Computed values

Q: What does MACE-MPA-0 (machine-learned potential) give for Zr2RhAuSn2 [R3m]?
A: The K_0 is 117 GPa.

Q: What does PBEsol give for spinel ZnNi2O4 (remark: doubtful)?
A: The average nearest-neighbor distance at the 4-coordinate Zn site is 1.955 Å.

Task: estimate the PET-OMAD-S (machine-learned potential) result for WSe3 [Pm-3m] (remark: doubtful: it includes the strain energy of another functional's geometry).
Answer: relative total energy (P-421m phase taken as zero) 102.7 meV/atom

Task: estimate the PBEsol result for GaAlN2 [P3m1] (at 12 GPa).
Answer: computed direct band gap 3.239 eV

Q: What does PET-OMat-S (machine-learned potential) give for eskolaite (Cr2O3) (ε_biax = +0.5% in the (11-20) plane)?
A: The E_strain is 0.532 meV/atom and the avg. in-plane stress (+ = tension) is 1.678 GPa.

Task: estimate the LDA result for CdMgSe2 [P3m1].
Answer: volume per atom 26.1 Å^3/atom

Task: estimate the PBE+D3 result for SnSi5C6 [P3m1] (ε_biax = -2.4% in the (0001) plane).
Answer: effective mass of electrons 0.58 m_e

Q: What does PET-MAD-S 1.6 (machine-learned potential) give for K2GeWF12 [Cmmm]?
A: The volume per atom is 16.3 Å^3/atom.